Computed values

Zn3InAlO6 [R3m] / r2SCAN / rms displacement of O along c at 298 K: 0.073 Å / rms vibrational amplitude of oxygen in a direction perpendicular to c at 298 K: 0.076 Å
AgNiFeF6 [P-31c] / r2SCAN+U / rms displacement of Ag along c at 298 K: 0.112 Å / rms vibrational amplitude of silver in a direction perpendicular to c at 298 K: 0.130 Å / rms displacement of Ni along c at 298 K: 0.129 Å / rms vibrational amplitude of nickel in a direction perpendicular to c at 298 K: 0.096 Å / rms displacement of Fe along c at 298 K: 0.128 Å / rms vibrational amplitude of iron in a direction perpendicular to c at 298 K: 0.095 Å
BaCaSi [P4/nmm] / r2SCAN / rms displacement of Ba along c at 298 K: 0.118 Å / rms vibrational amplitude of barium in a direction perpendicular to c at 298 K: 0.157 Å / rms displacement of Ca along c at 298 K: 0.123 Å / rms vibrational amplitude of calcium in a direction perpendicular to c at 298 K: 0.105 Å / rms displacement of Si along c at 298 K: 0.109 Å / rms vibrational amplitude of silicon in a direction perpendicular to c at 298 K: 0.115 Å
Ca3CrN3 [Cmcm] / r2SCAN / Ca a-axis RMS displacement at 298 K: 0.081 Å / b-axis RMS displacement of Ca at 298 K: 0.082 Å / rms displacement of Ca along c at 298 K: 0.077 Å / Cr a-axis RMS displacement at 298 K: 0.067 Å / b-axis RMS displacement of Cr at 298 K: 0.062 Å / rms displacement of Cr along c at 298 K: 0.066 Å
YbBr2 [Pbca] / r2SCAN+rVV10 / Yb a-axis RMS displacement at 298 K: 0.122 Å / b-axis RMS displacement of Yb at 298 K: 0.121 Å / rms displacement of Yb along c at 298 K: 0.112 Å / Br a-axis RMS displacement at 298 K: 0.130 Å / b-axis RMS displacement of Br at 298 K: 0.128 Å / rms displacement of Br along c at 298 K: 0.121 Å
Co3Ga4 [R-3m] / r2SCAN / rms displacement of Co along c at 298 K: 0.073 Å / rms vibrational amplitude of cobalt in a direction perpendicular to c at 298 K: 0.072 Å / rms displacement of Ga along c at 298 K: 0.075 Å / rms vibrational amplitude of gallium in a direction perpendicular to c at 298 K: 0.077 Å
GaSnMoO6 [P42nm] / r2SCAN+U / rms displacement of Ga along c at 298 K: 0.056 Å / rms vibrational amplitude of gallium in a direction perpendicular to c at 298 K: 0.065 Å / rms displacement of Sn along c at 298 K: 0.051 Å / rms vibrational amplitude of tin in a direction perpendicular to c at 298 K: 0.057 Å / rms displacement of Mo along c at 298 K: 0.049 Å / rms vibrational amplitude of molybdenum in a direction perpendicular to c at 298 K: 0.054 Å
SrCuCrS3 [P21/m] / r2SCAN / Sr a-axis RMS displacement at 298 K: 0.103 Å / b-axis RMS displacement of Sr at 298 K: 0.079 Å / rms displacement of Sr along c at 298 K: 0.100 Å / Cu a-axis RMS displacement at 298 K: 0.127 Å / b-axis RMS displacement of Cu at 298 K: 0.105 Å / rms displacement of Cu along c at 298 K: 0.099 Å
AgNiAlF6 [P-31c] / r2SCAN+U / rms displacement of Ag along c at 298 K: 0.104 Å / rms vibrational amplitude of silver in a direction perpendicular to c at 298 K: 0.130 Å / rms displacement of Ni along c at 298 K: 0.123 Å / rms vibrational amplitude of nickel in a direction perpendicular to c at 298 K: 0.089 Å / rms displacement of Al along c at 298 K: 0.118 Å / rms vibrational amplitude of aluminum in a direction perpendicular to c at 298 K: 0.090 Å
YCo4B4 [P4_2/nmc] / r2SCAN / rms displacement of Y along c at 298 K: 0.057 Å / rms vibrational amplitude of yttrium in a direction perpendicular to c at 298 K: 0.061 Å / rms displacement of Co along c at 298 K: 0.061 Å / rms vibrational amplitude of cobalt in a direction perpendicular to c at 298 K: 0.062 Å / rms displacement of B along c at 298 K: 0.079 Å / rms vibrational amplitude of boron in a direction perpendicular to c at 298 K: 0.074 Å
Ba2CoRuO6 [C2/m] / r2SCAN+U / Ba a-axis RMS displacement at 298 K: 0.078 Å / b-axis RMS displacement of Ba at 298 K: 0.080 Å / rms displacement of Ba along c at 298 K: 0.091 Å / Co a-axis RMS displacement at 298 K: 0.063 Å / b-axis RMS displacement of Co at 298 K: 0.068 Å / rms displacement of Co along c at 298 K: 0.066 Å
scottyite (BaCu2Si2O7) / r2SCAN / Ba a-axis RMS displacement at 298 K: 0.089 Å / b-axis RMS displacement of Ba at 298 K: 0.102 Å / rms displacement of Ba along c at 298 K: 0.092 Å / Cu a-axis RMS displacement at 298 K: 0.091 Å / b-axis RMS displacement of Cu at 298 K: 0.071 Å / rms displacement of Cu along c at 298 K: 0.078 Å
Ba2Gd(CO3)2F3 [Pbcn] / r2SCAN / C a-axis RMS displacement at 298 K: 0.088 Å / b-axis RMS displacement of C at 298 K: 0.091 Å / rms displacement of C along c at 298 K: 0.089 Å / O a-axis RMS displacement at 298 K: 0.106 Å / b-axis RMS displacement of O at 298 K: 0.121 Å / rms displacement of O along c at 298 K: 0.103 Å
Y2As4O9 [P-1] / r2SCAN / O a-axis RMS displacement at 298 K: 0.127 Å / b-axis RMS displacement of O at 298 K: 0.097 Å / rms displacement of O along c at 298 K: 0.141 Å
CaMg2MnSe4 [I4/mmm] / r2SCAN / rms displacement of Ca along c at 298 K: 0.100 Å / rms vibrational amplitude of calcium in a direction perpendicular to c at 298 K: 0.090 Å / rms displacement of Mg along c at 298 K: 0.112 Å / rms vibrational amplitude of magnesium in a direction perpendicular to c at 298 K: 0.126 Å / rms displacement of Mn along c at 298 K: 0.094 Å / rms vibrational amplitude of manganese in a direction perpendicular to c at 298 K: 0.137 Å
Ca2Pt2Ga [C2/c] / r2SCAN / Ca a-axis RMS displacement at 298 K: 0.097 Å / b-axis RMS displacement of Ca at 298 K: 0.094 Å / rms displacement of Ca along c at 298 K: 0.101 Å / Pt a-axis RMS displacement at 298 K: 0.082 Å / b-axis RMS displacement of Pt at 298 K: 0.087 Å / rms displacement of Pt along c at 298 K: 0.084 Å
Cs2Zr(IO3)6 [R-3] / r2SCAN / rms displacement of Cs along c at 298 K: 0.120 Å / rms vibrational amplitude of cesium in a direction perpendicular to c at 298 K: 0.137 Å / rms displacement of Zr along c at 298 K: 0.098 Å / rms vibrational amplitude of zirconium in a direction perpendicular to c at 298 K: 0.097 Å / rms displacement of I along c at 298 K: 0.108 Å / rms vibrational amplitude of iodine in a direction perpendicular to c at 298 K: 0.104 Å
4H-SiC [P63mc] / r2SCAN / rms displacement of Si along c at 298 K: 0.050 Å / rms vibrational amplitude of silicon in a direction perpendicular to c at 298 K: 0.049 Å / rms displacement of C along c at 298 K: 0.054 Å / rms vibrational amplitude of carbon in a direction perpendicular to c at 298 K: 0.054 Å
Zn2Ni3O8 [P6_3mc] / r2SCAN+U / rms displacement of Zn along c at 298 K: 0.079 Å / rms vibrational amplitude of zinc in a direction perpendicular to c at 298 K: 0.069 Å / rms displacement of Ni along c at 298 K: 0.063 Å / rms vibrational amplitude of nickel in a direction perpendicular to c at 298 K: 0.051 Å / rms displacement of O along c at 298 K: 0.078 Å / rms vibrational amplitude of oxygen in a direction perpendicular to c at 298 K: 0.068 Å
MgNi2TeO6 [P2_1/c] / r2SCAN+U / Mg a-axis RMS displacement at 298 K: 0.100 Å / b-axis RMS displacement of Mg at 298 K: 0.065 Å / rms displacement of Mg along c at 298 K: 0.117 Å / Ni a-axis RMS displacement at 298 K: 0.065 Å / b-axis RMS displacement of Ni at 298 K: 0.076 Å / rms displacement of Ni along c at 298 K: 0.071 Å
Sr2GdSbO6 [P2_1/c] / r2SCAN / Sb a-axis RMS displacement at 298 K: 0.053 Å / b-axis RMS displacement of Sb at 298 K: 0.053 Å / rms displacement of Sb along c at 298 K: 0.053 Å / O a-axis RMS displacement at 298 K: 0.089 Å / b-axis RMS displacement of O at 298 K: 0.092 Å / rms displacement of O along c at 298 K: 0.091 Å
langasite Ba3Co3(TeO6)(PO4)2 / r2SCAN+U / rms displacement of Te along c at 298 K: 0.068 Å / rms vibrational amplitude of tellurium in a direction perpendicular to c at 298 K: 0.090 Å / rms displacement of O along c at 298 K: 0.107 Å / rms vibrational amplitude of oxygen in a direction perpendicular to c at 298 K: 0.119 Å
K2MoO2(P2O7) [C2/c] / r2SCAN / P a-axis RMS displacement at 298 K: 0.102 Å / b-axis RMS displacement of P at 298 K: 0.119 Å / rms displacement of P along c at 298 K: 0.094 Å / O a-axis RMS displacement at 298 K: 0.129 Å / b-axis RMS displacement of O at 298 K: 0.141 Å / rms displacement of O along c at 298 K: 0.129 Å
beta-U3O8 / r2SCAN+U / U a-axis RMS displacement at 298 K: 0.067 Å / b-axis RMS displacement of U at 298 K: 0.055 Å / rms displacement of U along c at 298 K: 0.057 Å / O a-axis RMS displacement at 298 K: 0.114 Å / b-axis RMS displacement of O at 298 K: 0.105 Å / rms displacement of O along c at 298 K: 0.111 Å
CaZn11 [I4_1/amd] / r2SCAN / rms displacement of Ca along c at 298 K: 0.094 Å / rms vibrational amplitude of calcium in a direction perpendicular to c at 298 K: 0.098 Å / rms displacement of Zn along c at 298 K: 0.096 Å / rms vibrational amplitude of zinc in a direction perpendicular to c at 298 K: 0.101 Å
BaMg2V2O8 [I41/acd] / r2SCAN / rms displacement of O along c at 298 K: 0.087 Å / rms vibrational amplitude of oxygen in a direction perpendicular to c at 298 K: 0.087 Å
RbLaMo2O8 [P4/nnc] / r2SCAN / rms displacement of Rb along c at 298 K: 0.165 Å / rms vibrational amplitude of rubidium in a direction perpendicular to c at 298 K: 0.128 Å / rms displacement of La along c at 298 K: 0.082 Å / rms vibrational amplitude of lanthanum in a direction perpendicular to c at 298 K: 0.084 Å / rms displacement of Mo along c at 298 K: 0.081 Å / rms vibrational amplitude of molybdenum in a direction perpendicular to c at 298 K: 0.091 Å
MgCdS2 [I-42d] / r2SCAN / rms displacement of Mg along c at 298 K: 0.113 Å / rms vibrational amplitude of magnesium in a direction perpendicular to c at 298 K: 0.115 Å / rms displacement of Cd along c at 298 K: 0.124 Å / rms vibrational amplitude of cadmium in a direction perpendicular to c at 298 K: 0.124 Å / rms displacement of S along c at 298 K: 0.108 Å / rms vibrational amplitude of sulfur in a direction perpendicular to c at 298 K: 0.109 Å
K2Na(CO3)(HCO3)·2H2O [Pnma] / r2SCAN+rVV10 / O a-axis RMS displacement at 298 K: 0.139 Å / b-axis RMS displacement of O at 298 K: 0.182 Å / rms displacement of O along c at 298 K: 0.149 Å
HfZrSeS5 [Pm] / r2SCAN+rVV10 / Hf a-axis RMS displacement at 298 K: 0.087 Å / b-axis RMS displacement of Hf at 298 K: 0.066 Å / rms displacement of Hf along c at 298 K: 0.086 Å / Zr a-axis RMS displacement at 298 K: 0.083 Å / b-axis RMS displacement of Zr at 298 K: 0.068 Å / rms displacement of Zr along c at 298 K: 0.087 Å
PdSe [P4_2/m] / r2SCAN / rms displacement of Pd along c at 298 K: 0.088 Å / rms vibrational amplitude of palladium in a direction perpendicular to c at 298 K: 0.091 Å / rms displacement of Se along c at 298 K: 0.081 Å / rms vibrational amplitude of selenium in a direction perpendicular to c at 298 K: 0.085 Å
FeOSe [P2_1/c] / r2SCAN / Fe a-axis RMS displacement at 298 K: 0.106 Å / b-axis RMS displacement of Fe at 298 K: 0.086 Å / rms displacement of Fe along c at 298 K: 0.100 Å / O a-axis RMS displacement at 298 K: 0.094 Å / b-axis RMS displacement of O at 298 K: 0.091 Å / rms displacement of O along c at 298 K: 0.093 Å